Computed values

| compound | symmetry | case | method | remark | calculated minimum direct band gap [eV] |
|---|---|---|---|---|---|
| orthorhombic ordered Sn$_{0.5}$Ge$_{0.5}$O$_{2}$ | No. 65 | - | PW91 | - | 0.624 |
| Mg4Sb2O | I4/mmm | - | DFT (PBE) | doubtful: the gap is so narrow that the bands may be crossed or inverted | 0.722 |
| orthorhombic Si$_{2}$GeO$_{6}$ | No. 21 | +2% uniaxial strain parallel to [100] | DFT (PBEsol) | - | 4.674 |
| cubic NbMnCoAl | No. 216 | - | DFT (PBE) | doubtful: the gap is so narrow that the bands may be crossed or inverted | 0.093 |
| monoclinic ordered Si$_{0.5}$Ge$_{2.5}$N$_{4}$ | No. 6 | (010) biaxial strain, ε = -2% | HSE06@PBE | - | 4.408 |
| orthorhombic CuGaAsCl | No. 24 | 8 GPa | hybrid DFT (HSE06) | - | 1.499 |
| hexagonal YAgO$_{2}$ | No. 194 | - | DFT (PBEsol) | - | 2.714 |
| InNbO4 | Cmmm | - | DFT (r2SCAN) | - | 2.559 |
| ordered TiS$_{1.5}$Se$_{0.5}$ | - | ultrathin sheet, uniaxially strained by -1% along a shortest lattice vector | GFN1-xTB (tight binding) | - | 0.582 |
| tetragonal KLaSn$_{2}$O$_{6}$ | No. 123 | -1% uniaxial strain parallel to [001] | PBE+D3 | - | 1.835 |
| rhombohedral ordered KTa$_{0.5}$Nb$_{0.5}$O$_{3}$ | No. 160 | (0001) biaxial strain, ε = +4.5% | hybrid DFT (HSE06) | - | 4.001 |
| trigonal ordered ZrS$_{1.5}$Se$_{0.5}$ | No. 156 | - | PBE+SOC | - | 0.881 |
| rhombohedral ordered Ga$_{0.5}$Al$_{0.5}$N | No. 160 | - | PBE0@PBE | - | 4.442 |
| Sb$_{2}$Ge$_{3}$O$_{9}$ | - | ultrathin sheet, +1% in-plane uniaxial strain perpendicular to the shortest lattice vector | DFT-LDA | - | 4.076 |
| cubic calcium zirconium oxide | - | cell parameters taken from SrZrO$_{3}$ | HSE06@PBE | - | 5.565 |
| Zr2HfO6 | I4/mmm | at 6 GPa | DFT (PBEsol) | - | 3.688 |